Computed values

HSE06 predicts that NbBiBa2O6 (space group R-3, #148) has a formation energy from the elements of -2.50 eV per atom.